First-principles data

compound; symmetry; theory; result
YMgPt4Ga2; R-3m; r²SCAN; resistivity × MFP, worst axis 27.0 ×10⁻¹⁶ Ω m²
CHN5O3; Cc; r2SCAN+rVV10; formation energy from the elements 0.1 eV atom⁻¹
Zr3InB; Pm-3m; r²SCAN; "reflectance at 450 nm 64 %; reflectance at 550 nm 51 %; reflectance at 633 nm 48 %; reflectance at 650 nm 48 %"
Mg2PdAu; Fm-3m; r²SCAN; Fermi-level density of states 0.30 per eV per atom
Sn3O4; P42/mbc; r2SCAN shifted to the HSE06 gap; "static refractive index n(0) 2.23; electronic dielectric constant 4.96; RI at 589 nm 2.40; double refraction at long wavelengths 0.048; optical anisotropy Δn (589 nm) 0.034; direct absorption edge (α = 1 μm⁻¹) 2.46 eV"
Ca2MgIr2Sn3; Cm; r²SCAN; compression modulus 76 GPa
CaZrO3; P4mm; r²SCAN; electron effective mass m* 0.71 m0
TlSrFeCl5; C2/c; r2SCAN+U+rVV10; "convex hull distance ΔE_hull 101 meV per atom; crystallographic density Dx 3.55 g/cm³; formation enthalpy with spin-orbit coupling -1.715 eV atom⁻¹"